Relaxed structures from a DFT study of Mo substituting for Si at the coherent interface of C54 TiSi2(001) with O-terminated α-quartz SiO2(0001)

They can include metastable forms and reference structures, such as a clean host or a free molecule. Learned potentials proposed many of the starting structures, and made any amorphous part.

A periodic cell (MoO36Si52Ti19), relaxed in r2SCAN with the first 18 atoms held:
108
Lattice="7.1153 4.1324 0 -7.1577 4.1324 0 -1.769 0.4366 24.2586" pbc="T T T"
Si -3.811 5.605 0.044
Si -1.422 1.471 0.061
Si 0.935 5.606 0.055
Si -5.928 4.084 0.247
Si -1.172 4.086 0.249
Si 3.59 4.079 0.243
Si -2.284 0.858 21.632
Si -4.676 4.954 21.62
Si 0.068 4.98 21.626
O -5.15 3.595 22.317
O -0.385 3.609 22.315
O -2.787 7.751 22.315
O -2.396 1.996 22.814
O -4.781 6.104 22.794
O -0.05 6.122 22.802
Ti -5.499 3.092 24.097
Ti -0.74 3.095 24.093
Ti -3.137 7.232 24.092
Ti -0.191 0.639 2.198
Si 2.177 2.028 2.249
Ti -2.593 4.77 2.2
Ti 2.166 4.768 2.193
Si -2.58 2.034 2.256
Si -4.965 3.343 2.277
Si -0.209 3.344 2.279
Si 4.548 3.341 2.28
Si -0.224 6.165 2.259
Si -0.152 2.011 4.399
Si -2.612 3.364 4.376
Si 2.147 3.364 4.374
Ti -4.964 4.759 4.396
Ti -0.2 4.754 4.402
Ti 4.552 4.758 4.398
Si -2.556 6.134 4.396
Si 2.204 6.141 4.387
Si -0.254 7.5 4.371
Si 0.954 1.272 6.527
Ti -1.401 2.657 6.537
Ti 3.363 2.666 6.535
Si 1.017 4.042 6.527
Si -3.746 4.067 6.508
Si 5.766 4.075 6.522
Si -1.433 5.394 6.519
Si 3.309 5.388 6.513
Ti 0.958 6.791 6.522
Ti -3.757 2.657 8.611
Ti -1.38 6.774 8.615
Si -1.375 1.252 8.687
Ti 0.982 2.645 8.697
Si -6.141 4.048 8.668
Si -1.364 4.057 8.691
Si 3.381 4.058 8.676
Si -3.839 5.379 8.68
Si 0.972 5.378 8.655
Si -2.65 1.983 10.72
Si -5.002 3.251 10.7
Si -0.116 6.011 10.737
Si -2.615 7.391 10.695
Si -0.202 3.473 10.829
Si -4.896 6.05 10.834
Ti -2.634 4.689 10.853
Ti -7.356 4.654 10.953
Ti 2.244 4.676 10.957
Si -1.563 2.905 12.693
Mo 4.711 4.657 12.68
Ti -5.14 4.365 12.839
O 2.583 4.694 12.922
O -2.449 4.403 13.056
O -7.167 4.617 13.083
O -2.611 7.002 13.725
O -4.997 2.904 13.995
O -0.553 2.875 14.054
Si 2.489 5.524 14.325
Si -2.232 5.577 14.274
Si 0.027 1.423 14.443
O -0.733 5.547 14.85
O -5.535 5.572 14.8
O 4.043 5.431 14.883
O 1.62 4.818 15.487
O -3.159 4.995 15.489
O -0.714 0.72 15.682
Si 0.139 5.045 16.108
Si -4.628 5.111 16.122
Si 4.885 5.023 16.227
O -5.147 3.738 16.765
O -0.397 3.684 16.781
O 4.369 3.656 16.859
O -2.317 2.038 17.343
O 0.135 6.141 17.291
O -4.745 6.198 17.298
Si 3.364 3.149 18.024
Si -6.089 3.168 17.962
Si -1.347 3.163 17.985
O -7.084 4.278 18.573
O -2.312 4.31 18.565
O 2.413 4.31 18.59
O -5.167 2.633 19.175
O -0.432 2.597 19.187
O -2.908 6.713 19.241
Si -7.051 5.337 19.806
Si -2.304 5.335 19.821
Si 2.461 5.375 19.815
O -3.151 1.381 20.363
O -5.545 5.479 20.351
O -0.802 5.505 20.358
O -3.172 4.802 21.064
O -7.94 4.858 21.058
O 1.573 4.88 21.06

A periodic cell (MoO36Si52Ti19), relaxed in r2SCAN with the first 18 atoms held:
108
Lattice="7.1153 4.1324 0 -7.1577 4.1324 0 -1.769 0.4366 24.2586" pbc="T T T"
Si -3.811 5.605 0.044
Si -1.422 1.471 0.061
Si 0.935 5.606 0.055
Si -5.928 4.084 0.247
Si -1.172 4.086 0.249
Si 3.59 4.079 0.243
Si -2.284 0.858 21.632
Si -4.676 4.954 21.62
Si 0.068 4.98 21.626
O -5.15 3.595 22.317
O -0.385 3.609 22.315
O -2.787 7.751 22.315
O -2.396 1.996 22.814
O -4.781 6.104 22.794
O -0.05 6.122 22.802
Ti -5.499 3.092 24.097
Ti -0.74 3.095 24.093
Ti -3.137 7.232 24.092
Ti -0.188 0.641 2.19
Si -2.584 2.041 2.247
Si 2.184 2.043 2.24
Ti -2.59 4.779 2.19
Ti 2.168 4.778 2.188
Si -0.225 6.176 2.241
Si -4.963 3.347 2.27
Si -0.199 3.349 2.265
Si 4.552 3.349 2.275
Si -0.157 2.018 4.358
Si -2.625 3.379 4.361
Si 2.145 3.378 4.354
Ti -4.959 4.769 4.377
Ti -0.218 4.771 4.369
Ti 4.551 4.77 4.384
Si -2.554 6.154 4.389
Si 2.199 6.154 4.384
Si -0.254 7.505 4.367
Si 0.962 1.282 6.459
Ti -1.391 2.667 6.481
Ti 3.353 2.691 6.517
Si -3.757 4.092 6.525
Si 0.996 4.107 6.477
Si 5.759 4.056 6.506
Si -1.438 5.387 6.524
Si 3.313 5.419 6.511
Ti 0.953 6.804 6.538
Ti 0.948 2.68 8.519
Si -1.395 1.269 8.631
Ti -3.783 2.673 8.648
Si -1.465 4.008 8.624
Si -6.226 4.111 8.63
Si 3.465 4.105 8.68
Si 1.008 5.38 8.671
Si -3.852 5.475 8.671
Ti -1.422 6.755 8.662
Si -5.044 3.501 10.624
Mo -0.02 4.056 10.639
Si -2.263 2.156 10.75
Si 2.004 2.144 10.761
Si 4.659 3.458 10.81
Ti -2.747 4.795 10.834
Ti 2.386 4.962 10.938
Ti -0.129 0.688 10.958
Si -0.242 6.418 11.041
Si -1.224 3.474 12.619
Si 3.226 3.003 12.68
Ti -4.995 4.547 12.794
O 2.564 4.566 13.019
O -6.964 4.814 12.981
O -2.541 4.514 13.164
O -5.01 2.922 13.826
O -2.91 6.983 13.994
O -0.83 2.781 14.063
Si 2.477 5.6 14.338
Si -0.063 1.395 14.412
Si -2.399 5.535 14.486
O -0.894 5.608 14.987
O 3.922 5.609 15.033
O -5.691 5.656 14.991
O 1.498 4.9 15.432
O -0.855 0.581 15.549
O -3.313 4.901 15.646
Si 0.073 5.048 16.162
Si 4.809 4.993 16.217
Si -4.797 5.089 16.244
O -0.428 3.639 16.764
O 4.243 3.614 16.816
O -5.308 3.678 16.792
O -2.234 1.912 17.435
O 0.057 6.059 17.416
O -4.818 6.127 17.466
Si -1.335 3.118 18.007
Si 0.938 7.252 18.04
Si 3.33 3.123 18.059
O -7.151 4.251 18.635
O -2.314 4.262 18.581
O 2.403 4.303 18.626
O -5.195 2.627 19.22
O -0.387 2.617 19.213
O -2.875 6.705 19.234
Si -7.052 5.344 19.833
Si -2.298 5.315 19.816
Si 2.46 5.371 19.841
O -5.537 5.47 20.35
O -3.145 1.384 20.365
O -0.794 5.493 20.353
O -3.169 4.805 21.069
O -7.928 4.881 21.098
O 1.584 4.876 21.094

A periodic cell (MoO36Si52Ti19), relaxed in r2SCAN with the first 18 atoms held:
108
Lattice="7.1153 4.1324 0 -7.1577 4.1324 0 -1.769 0.4366 24.2586" pbc="T T T"
Si -3.811 5.605 0.044
Si -1.422 1.471 0.061
Si 0.935 5.606 0.055
Si -5.928 4.084 0.247
Si -1.172 4.086 0.249
Si 3.59 4.079 0.243
Si -2.284 0.858 21.632
Si -4.676 4.954 21.62
Si 0.068 4.98 21.626
O -5.15 3.595 22.317
O -0.385 3.609 22.315
O -2.787 7.751 22.315
O -2.396 1.996 22.814
O -4.781 6.104 22.794
O -0.05 6.122 22.802
Ti -5.499 3.092 24.097
Ti -0.74 3.095 24.093
Ti -3.137 7.232 24.092
Ti -0.191 0.644 2.188
Si -2.58 2.042 2.24
Si 2.179 2.03 2.239
Ti -2.589 4.77 2.19
Ti 2.168 4.773 2.184
Si -0.218 6.174 2.242
Si -4.961 3.347 2.272
Si -0.202 3.343 2.268
Si 4.558 3.345 2.264
Si -0.25 7.508 4.349
Si -0.151 2.018 4.383
Si -2.603 3.369 4.368
Si 2.14 3.371 4.355
Ti -4.955 4.764 4.385
Ti -0.19 4.759 4.373
Ti 4.549 4.768 4.371
Si -2.546 6.139 4.361
Si 2.216 6.147 4.376
Si 0.958 1.295 6.507
Ti -1.403 2.647 6.54
Ti 3.371 2.664 6.477
Si -3.752 4.052 6.512
Si 1.018 4.061 6.521
Si 5.757 4.101 6.483
Si -1.429 5.387 6.455
Si 3.316 5.378 6.523
Ti 0.963 6.811 6.493
Ti -1.433 6.778 8.502
Si 3.31 3.991 8.622
Si -6.072 4.093 8.615
Si -3.806 5.419 8.625
Si 0.921 5.454 8.632
Si -1.316 1.225 8.701
Ti -3.718 2.632 8.655
Ti 0.958 2.677 8.713
Si -1.383 4.073 8.654
Mo 4.79 3.903 10.628
Si -5.015 3.311 10.673
Si -0.274 6.252 10.723
Si 2.488 2.18 10.815
Si -0.23 3.655 10.792
Ti -2.625 4.791 10.757
Ti 2.065 4.815 10.841
Ti 0.065 0.779 10.961
Si -2.857 2.143 11.078
Si -1.539 3.174 12.611
Si 3.567 3.423 12.607
Ti -4.864 4.425 12.795
O -6.803 4.848 12.953
O 2.372 4.544 13.097
O -2.54 4.509 13.164
O -5.016 2.927 13.925
O -0.804 2.76 14.03
O -3.19 6.837 14.041
Si 0.005 1.394 14.388
Si 2.423 5.574 14.393
Si -2.437 5.493 14.508
O 3.919 5.52 14.986
O -5.652 5.677 15.011
O -0.932 5.662 14.995
O -0.837 0.558 15.48
O 1.471 4.955 15.541
O -3.298 4.804 15.679
Si 4.835 4.963 16.183
Si 0.013 5.09 16.193
Si -4.785 5.063 16.262
O 4.285 3.588 16.809
O -5.35 3.672 16.803
O -0.479 3.665 16.753
O -2.227 1.897 17.388
O -4.783 6.11 17.475
O -0.024 6.085 17.457
Si -1.361 3.111 17.999
Si 3.359 3.117 18.055
Si 0.906 7.253 18.06
O -2.347 4.237 18.593
O 2.428 4.3 18.612
O -7.165 4.265 18.651
O -5.212 2.613 19.22
O -0.396 2.621 19.197
O -2.855 6.702 19.236
Si -2.299 5.304 19.818
Si -7.054 5.361 19.84
Si 2.461 5.361 19.836
O -5.536 5.479 20.349
O -0.792 5.479 20.346
O -3.144 1.383 20.361
O -3.169 4.805 21.073
O -7.925 4.897 21.106
O 1.583 4.864 21.086

A periodic cell (MoO36Si52Ti19), relaxed in r2SCAN with the first 18 atoms held:
108
Lattice="7.1153 4.1324 0 -7.1577 4.1324 0 -1.769 0.4366 24.2586" pbc="T T T"
Si -3.811 5.605 0.044
Si -1.422 1.471 0.061
Si 0.935 5.606 0.055
Si -5.928 4.084 0.247
Si -1.172 4.086 0.249
Si 3.59 4.079 0.243
Si -2.284 0.858 21.632
Si -4.676 4.954 21.62
Si 0.068 4.98 21.626
O -5.15 3.595 22.317
O -0.385 3.609 22.315
O -2.787 7.751 22.315
O -2.396 1.996 22.814
O -4.781 6.104 22.794
O -0.05 6.122 22.802
Ti -5.499 3.092 24.097
Ti -0.74 3.095 24.093
Ti -3.137 7.232 24.092
Ti -0.144 0.72 2.196
Si -2.539 2.119 2.246
Si 2.216 2.111 2.229
Ti -2.544 4.852 2.193
Ti 2.213 4.856 2.188
Si -0.18 6.252 2.239
Si -4.913 3.429 2.271
Si -0.16 3.424 2.275
Si 4.6 3.427 2.273
Si 2.21 3.466 4.338
Si -0.096 2.108 4.381
Si -2.549 3.464 4.368
Ti -4.895 4.858 4.373
Ti -0.151 4.859 4.377
Ti 4.617 4.853 4.382
Si -2.479 6.238 4.377
Si 2.253 6.245 4.375
Si -0.2 7.597 4.37
Si 1.05 1.399 6.501
Ti -1.309 2.803 6.526
Ti 3.442 2.821 6.473
Si -3.656 4.247 6.511
Si 1.097 4.203 6.454
Si 5.866 4.223 6.519
Si -1.339 5.556 6.531
Si 3.415 5.581 6.487
Ti 1.062 6.967 6.525
Ti -3.608 2.83 8.621
Ti 1.124 2.826 8.561
Si 3.473 4.239 8.579
Si 1.109 5.525 8.583
Si -3.62 5.632 8.599
Si -1.333 1.419 8.722
Si -1.226 4.172 8.688
Si -6.033 4.257 8.71
Ti -1.239 6.952 8.672
Si 4.362 3.39 10.645
Mo -5.007 5.729 10.743
Si 0.057 6.048 10.678
Si -4.803 3.195 10.773
Si 0.061 3.396 10.792
Ti 2.248 4.776 10.822
Ti -2.42 4.894 10.812
Si -2.614 1.912 10.875
Ti -7.415 4.613 10.974
Si -1.437 3.025 12.493
Si 3.007 2.8 12.64
Ti -5.376 4.12 12.93
O -2.253 4.45 13.01
O 2.375 4.328 13.053
O -7.302 4.452 13.066
O -3.049 6.76 13.879
O -0.795 2.639 13.978
O 1.894 6.747 13.98
Si -0.177 1.22 14.416
Si 2.377 5.293 14.393
Si -2.368 5.38 14.371
O -5.73 5.386 14.834
O 3.864 5.398 14.999
O -0.932 5.585 15.031
O 1.434 4.625 15.53
O -3.35 4.671 15.452
O -0.883 0.569 15.692
Si -4.796 4.916 16.134
Si -0.007 4.927 16.192
Si 4.731 4.902 16.259
O -0.606 3.538 16.737
O 4.218 3.495 16.813
O -5.334 3.55 16.758
O -4.821 6.006 17.315
O 0.038 5.936 17.445
O -2.406 1.837 17.462
Si -1.445 3.009 18.02
Si 3.276 2.991 18.024
Si 0.93 7.143 18.029
O -2.376 4.162 18.635
O 2.358 4.161 18.631
O -7.141 4.144 18.651
O -5.167 2.524 19.174
O -0.421 2.506 19.154
O -2.926 6.598 19.201
Si -7.05 5.268 19.821
Si -2.308 5.253 19.832
Si 2.462 5.271 19.817
O -5.53 5.434 20.323
O 3.973 5.446 20.334
O -0.797 5.463 20.337
O -3.158 4.791 21.111
O 1.582 4.847 21.09
O -7.923 4.863 21.105

A periodic cell (MoO36Si52Ti19), relaxed in r2SCAN with the first 18 atoms held:
108
Lattice="7.1153 4.1324 0 -7.1577 4.1324 0 -1.769 0.4366 24.2586" pbc="T T T"
Si -3.811 5.605 0.044
Si -1.422 1.471 0.061
Si 0.935 5.606 0.055
Si -5.928 4.084 0.247
Si -1.172 4.086 0.249
Si 3.59 4.079 0.243
Si -2.284 0.858 21.632
Si -4.676 4.954 21.62
Si 0.068 4.98 21.626
O -5.15 3.595 22.317
O -0.385 3.609 22.315
O -2.787 7.751 22.315
O -2.396 1.996 22.814
O -4.781 6.104 22.794
O -0.05 6.122 22.802
Ti -5.499 3.092 24.097
Ti -0.74 3.095 24.093
Ti -3.137 7.232 24.092
Ti -0.177 0.665 2.192
Si 2.191 2.057 2.236
Ti -2.58 4.79 2.199
Ti 2.173 4.785 2.185
Si -0.215 6.186 2.238
Si -2.567 2.052 2.256
Si -4.947 3.36 2.259
Si -0.199 3.354 2.274
Si 4.563 3.373 2.28
Si 2.235 6.162 4.345
Si -0.246 7.537 4.346
Si -0.124 2.026 4.406
Si -2.585 3.394 4.385
Si 2.18 3.387 4.361
Ti -4.936 4.782 4.359
Ti -0.194 4.784 4.379
Ti 4.59 4.785 4.416
Si -2.534 6.169 4.39
Ti 1.007 6.847 6.437
Si 1.067 1.324 6.488
Ti -1.389 2.696 6.546
Ti 3.401 2.741 6.539
Si -3.751 4.126 6.524
Si 1.021 4.107 6.487
Si 5.844 4.06 6.543
Si -1.442 5.402 6.505
Si 3.31 5.455 6.513
Ti 0.891 2.75 8.621
Mo -6.546 4.067 8.624
Si 0.941 5.502 8.598
Ti -3.755 2.705 8.665
Si -1.417 4.103 8.701
Si 3.307 4.153 8.687
Si -4.069 5.368 8.651
Ti -1.61 6.778 8.671
Si -1.512 1.333 8.822
Si -5.126 3.422 10.651
Si -0.108 6.203 10.667
Si 2.002 1.992 10.781
Si -0.205 3.509 10.81
Si 4.416 3.468 10.815
Ti -2.694 4.859 10.798
Si -2.679 1.885 10.93
Ti 2.078 4.774 10.93
Ti -0.213 0.646 11.102
Si -1.583 3.09 12.57
Si 3.132 2.902 12.714
Ti -4.987 4.533 12.817
O 2.393 4.443 13.048
O -2.523 4.465 13.107
O -6.995 4.645 13.058
O -4.965 2.862 13.797
O -0.847 2.696 14.001
O -2.905 6.94 13.971
Si 2.45 5.532 14.325
Si -0.08 1.33 14.437
Si -2.39 5.487 14.443
O 3.928 5.501 14.964
O -5.707 5.631 14.996
O -0.891 5.564 14.963
O 1.504 4.901 15.487
O -0.855 0.561 15.611
O -3.322 4.845 15.593
Si -4.791 5.047 16.23
Si 0.054 5.026 16.165
Si 4.779 4.96 16.212
O -0.457 3.613 16.749
O -5.321 3.641 16.774
O 4.224 3.587 16.824
O -2.303 1.916 17.402
O 0.018 6.042 17.417
O -4.801 6.074 17.462
Si -1.369 3.091 17.991
Si 0.926 7.223 18.028
Si 3.32 3.088 18.066
O -7.15 4.224 18.639
O -2.327 4.245 18.581
O 2.383 4.256 18.641
O -5.196 2.594 19.198
O -0.413 2.58 19.186
O -2.874 6.688 19.238
Si -7.055 5.325 19.826
Si -2.298 5.298 19.816
Si 2.457 5.347 19.837
O -5.541 5.466 20.347
O -0.792 5.478 20.347
O -3.146 1.369 20.357
O -3.169 4.797 21.072
O -7.928 4.877 21.099
O 1.586 4.875 21.102

A periodic cell (MoO36Si52Ti19), relaxed in r2SCAN with the first 18 atoms held:
108
Lattice="7.1153 4.1324 0 -7.1577 4.1324 0 -1.769 0.4366 24.2586" pbc="T T T"
Si -3.811 5.605 0.044
Si -1.422 1.471 0.061
Si 0.935 5.606 0.055
Si -5.928 4.084 0.247
Si -1.172 4.086 0.249
Si 3.59 4.079 0.243
Si -2.284 0.858 21.632
Si -4.676 4.954 21.62
Si 0.068 4.98 21.626
O -5.15 3.595 22.317
O -0.385 3.609 22.315
O -2.787 7.751 22.315
O -2.396 1.996 22.814
O -4.781 6.104 22.794
O -0.05 6.122 22.802
Ti -5.499 3.092 24.097
Ti -0.74 3.095 24.093
Ti -3.137 7.232 24.092
Ti -0.164 0.689 2.197
Si -2.556 2.086 2.247
Si 2.203 2.082 2.245
Ti -2.565 4.817 2.197
Ti 2.196 4.817 2.189
Si -0.199 6.21 2.243
Si -4.935 3.394 2.274
Si -0.179 3.391 2.279
Si 4.577 3.387 2.273
Si -0.126 2.068 4.394
Si -2.571 3.418 4.378
Si 2.182 3.426 4.364
Ti -4.923 4.815 4.387
Ti -0.162 4.814 4.39
Ti 4.586 4.812 4.379
Si -2.514 6.197 4.386
Si 2.252 6.197 4.375
Si -0.223 7.556 4.355
Si 1.023 1.36 6.515
Ti 3.41 2.751 6.515
Si -3.691 4.166 6.516
Si 1.073 4.162 6.528
Si 5.839 4.167 6.484
Si -1.383 5.463 6.517
Si 3.371 5.491 6.512
Ti 1.017 6.885 6.486
Ti -1.335 2.761 6.559
Ti -3.62 2.752 8.637
Si -6.114 4.121 8.63
Si -3.763 5.5 8.647
Si 1.067 5.551 8.645
Ti -1.342 6.878 8.6
Si -1.34 1.318 8.669
Ti 1.051 2.732 8.652
Si 3.476 4.137 8.67
Si -1.278 4.189 8.756
Si -5.115 3.189 10.613
Mo -0.286 6.05 10.745
Si -2.524 1.866 10.82
Si 2.154 1.911 10.804
Si 4.684 3.383 10.818
Si -0.049 3.497 10.843
Ti -2.703 4.675 10.827
Ti 2.255 4.721 10.817
Ti -0.113 0.649 10.901
Si -1.544 3.05 12.538
Si 3.169 2.952 12.596
Ti -5.092 4.325 12.756
O 2.44 4.425 13.034
O -7.026 4.643 12.97
O -2.611 4.324 13.13
O -5.075 2.786 13.866
O -3.057 6.769 13.931
O -0.828 2.668 13.979
Si 2.426 5.456 14.339
Si -0.074 1.285 14.377
Si -2.444 5.362 14.431
O -0.935 5.514 14.919
O -5.686 5.551 14.92
O 3.903 5.471 14.975
O 1.465 4.804 15.474
O -0.86 0.526 15.556
O -3.325 4.759 15.634
Si 0.011 4.982 16.135
Si 4.787 4.918 16.198
Si -4.814 4.999 16.208
O -0.508 3.578 16.728
O 4.229 3.537 16.791
O -5.366 3.611 16.766
O -2.293 1.851 17.406
O -0.017 6.009 17.38
O -4.835 6.06 17.412
Si -1.382 3.046 17.989
Si 3.311 3.047 18.032
Si 0.893 7.178 18.017
O -7.172 4.178 18.649
O -2.342 4.184 18.602
O 2.395 4.221 18.628
O -0.397 2.549 19.164
O -2.884 6.636 19.199
O 1.901 6.679 19.171
Si -7.054 5.296 19.821
Si -2.3 5.265 19.811
Si 2.457 5.314 19.824
O -5.537 5.44 20.334
O -0.794 5.465 20.339
O -3.149 1.355 20.351
O -3.166 4.795 21.082
O -7.927 4.877 21.102
O 1.583 4.858 21.093

A periodic cell (MoO36Si52Ti19), relaxed in r2SCAN with the first 18 atoms held:
108
Lattice="7.1153 4.1324 0 -7.1577 4.1324 0 -1.769 0.4366 24.2586" pbc="T T T"
Si -3.811 5.605 0.044
Si -1.422 1.471 0.061
Si 0.935 5.606 0.055
Si -5.928 4.084 0.247
Si -1.172 4.086 0.249
Si 3.59 4.079 0.243
Si -2.284 0.858 21.632
Si -4.676 4.954 21.62
Si 0.068 4.98 21.626
O -5.15 3.595 22.317
O -0.385 3.609 22.315
O -2.787 7.751 22.315
O -2.396 1.996 22.814
O -4.781 6.104 22.794
O -0.05 6.122 22.802
Ti -5.499 3.092 24.097
Ti -0.74 3.095 24.093
Ti -3.137 7.232 24.092
Ti -0.164 0.694 2.191
Si -2.562 2.09 2.238
Si 2.203 2.089 2.24
Ti -2.568 4.83 2.192
Ti 2.195 4.822 2.19
Si -0.201 6.222 2.248
Si -4.938 3.397 2.274
Si -0.178 3.401 2.276
Si 4.579 3.396 2.272
Si -2.587 3.436 4.344
Si -0.119 2.079 4.379
Si 2.175 3.428 4.368
Ti -4.949 4.826 4.379
Ti -0.181 4.826 4.387
Ti 4.583 4.824 4.372
Si -2.542 6.215 4.391
Si 2.227 6.204 4.375
Si -0.24 7.568 4.361
Si 0.995 1.366 6.527
Ti -1.37 2.766 6.481
Si -3.713 4.176 6.464
Si 1.052 4.158 6.507
Si 5.811 4.2 6.52
Si -1.39 5.523 6.506
Si 3.361 5.472 6.493
Ti 0.996 6.898 6.501
Ti 3.403 2.784 6.553
Ti -3.678 2.766 8.528
Si -1.287 1.435 8.646
Si -1.349 4.174 8.609
Si -3.749 5.464 8.643
Si 0.945 5.495 8.638
Ti -1.389 6.926 8.643
Ti 1.077 2.772 8.661
Si -6.095 4.116 8.682
Si 3.399 4.221 8.738
Si -0.478 3.2 10.644
Si -4.841 3.153 10.681
Si -0.206 6.085 10.732
Mo -2.65 1.555 10.751
Ti -2.601 4.691 10.816
Si -4.919 5.994 10.756
Ti 2.001 4.589 10.968
Ti -7.207 4.664 11.007
Si -2.494 7.319 10.964
Si -1.862 2.758 12.7
Si 3.091 2.797 12.75
Ti -4.915 4.354 12.773
O -6.871 4.621 12.992
O -2.598 4.301 13.15
O 2.295 4.282 13.106
O -5.048 2.744 13.834
O -0.779 2.64 13.953
O -2.949 6.805 13.989
Si 2.413 5.419 14.343
Si -0.017 1.268 14.389
Si -2.401 5.359 14.456
O 3.917 5.423 14.93
O -0.893 5.471 14.942
O -5.689 5.598 15.031
O -0.854 0.484 15.52
O -3.313 4.745 15.635
O 1.509 4.825 15.552
Si 4.8 4.893 16.168
Si 0.038 4.971 16.175
Si -4.787 4.99 16.254
O 4.237 3.531 16.801
O -5.345 3.592 16.785
O -0.476 3.564 16.756
O -2.285 1.849 17.361
O -0.023 6.007 17.411
O -4.781 6.022 17.482
Si -1.388 3.035 17.988
Si 0.898 7.175 18.032
Si 3.338 3.05 18.056
O -2.348 4.181 18.594
O 2.405 4.216 18.642
O -7.164 4.184 18.651
O -0.427 2.539 19.183
O -2.847 6.654 19.222
O 1.898 6.678 19.193
Si -7.057 5.293 19.829
Si -2.295 5.259 19.809
Si 2.459 5.312 19.835
O -5.542 5.449 20.342
O -0.787 5.449 20.334
O -3.144 1.359 20.352
O -3.167 4.792 21.077
O -7.925 4.864 21.111
O 1.589 4.856 21.106

A slab (MoO36Si52Ti19, net moment 0.1 μB), relaxed in r2SCAN with the first 18 atoms held:
108
Lattice="7.1153 4.1324 0 -7.1577 4.1324 0 0 0 37.04" pbc="T T F"
Si -4.676 4.954 15.169
Si 0.068 4.98 15.175
Si 4.831 4.99 15.181
O -5.15 3.595 15.866
O -0.385 3.609 15.864
O 4.371 3.619 15.863
O 2.377 1.972 16.343
O -2.396 1.996 16.363
O -0.05 6.122 16.351
Ti -0.74 3.095 17.642
Ti 4.021 3.1 17.641
Ti 1.616 7.224 17.646
Si -3.191 1.908 17.869
Si 1.578 1.91 17.852
Si -0.834 6.043 17.862
Si -0.539 0.388 18.054
Si -2.941 4.523 18.057
Si 1.821 4.516 18.051
O -0.459 1.627 6.486
O -2.863 5.768 6.491
O 1.911 5.771 6.488
O -0.681 2.888 7.469
O 4.08 2.896 7.477
O 1.69 7.031 7.473
Si -0.054 1.505 8.046
Si -2.456 5.641 8.05
Si 2.31 5.644 8.048
O 1.454 1.467 8.558
O -0.946 5.594 8.556
O 3.816 5.598 8.565
O -0.903 0.633 9.108
O -3.308 4.773 9.112
O 1.454 4.775 9.106
Si -4.785 4.986 9.726
Si -0.023 4.982 9.721
Si 4.738 4.978 9.727
O -5.322 3.574 10.293
O -0.553 3.566 10.285
O 4.201 3.566 10.295
O -2.347 1.849 10.999
O 2.396 1.858 10.996
O 0 5.984 10.993
Si -1.417 3.04 11.551
Si 3.329 3.043 11.558
Si 0.926 7.175 11.555
O 0.027 0.056 12.185
O -2.356 4.192 12.172
O 2.398 4.197 12.185
O -0.422 2.548 12.727
O 4.316 2.541 12.736
O 1.921 6.681 12.73
Si 0.103 1.163 13.361
Si -2.299 5.291 13.355
Si 2.457 5.302 13.364
O 1.61 1.321 13.904
O -0.797 5.474 13.904
O 3.959 5.485 13.915
O -3.164 4.826 14.638
O 1.583 4.857 14.648
O -0.771 0.734 14.65
Ti -4.344 5.244 20.008
Ti 0.415 5.244 20.001
Ti 5.173 5.244 20.006
Si -4.334 2.505 20.067
Si 0.423 2.507 20.054
Si -1.96 3.82 20.086
Si 2.794 3.82 20.092
Si -1.979 6.642 20.06
Si 0.395 7.949 20.085
Ti 0.437 1.106 22.2
Si -1.914 2.492 22.197
Si 2.848 2.483 22.207
Si -4.369 3.849 22.183
Si 0.392 3.85 22.169
Si 5.137 3.859 22.183
Ti -1.964 5.246 22.203
Ti 2.794 5.239 22.22
Si 0.449 6.617 22.197
Si -0.808 1.75 24.317
Ti -3.149 3.17 24.331
Ti 1.6 3.162 24.32
Si -5.494 4.563 24.329
Si -0.743 4.559 24.306
Si 1.566 5.911 24.35
Ti -0.791 7.294 24.31
Si 4.022 4.573 24.364
Si -3.199 5.896 24.352
Si -0.672 0.388 26.446
Ti -0.812 3.18 26.417
Si -0.783 5.899 26.438
Si 1.597 1.78 26.461
Ti 3.994 3.16 26.499
Si -3.171 4.522 26.508
Si 1.61 4.544 26.46
Ti 1.592 7.32 26.518
Si 3.876 5.984 26.566
Si 0.354 2.477 28.444
Ti -1.836 1.083 28.536
Si 2.845 4.206 28.541
Si -1.782 6.545 28.534
Si -2.045 3.884 28.62
Ti 0.404 5.177 28.645
Ti -4.346 5.416 28.651
Mo -4.345 2.639 28.889
Si 0.439 7.89 28.885
Si 1.625 3.232 30.279
Ti -0.12 1.48 30.628
Si -2.498 2.465 30.586
